DFT results

[DFT (r2SCAN)] monoclinic Cd1 F6 K1 Rb2 in P21/c, No. 14: nearest neighbours (Cd–F) = 2.13 Å, nearest neighbours (K–F) = 2.53 Å, nearest neighbours (Rb–F) = 2.83 Å
[DFT (r2SCAN)] monoclinic Ag1 F8 Ga1 Hg2 in C2/m, No. 12: nearest neighbours (Ga–F) = 1.88 Å, nearest neighbours (Hg–F) = 2.20 Å, nearest neighbours (Ag–F) = 2.23 Å
[DFT (r2SCAN)] rhombohedral Be1 F12 Rb2 Zn3 in R-3m, No. 166: nearest neighbours (Be–F) = 1.74 Å, nearest neighbours (Zn–F) = 1.91 Å, nearest neighbours (Rb–F) = 3.02 Å
[DFT (r2SCAN)] Pd2HfGa in Pmmn: nearest neighbours (Pd–Ga) = 2.69 Å, nearest neighbours (Pd–Hf) = 2.76 Å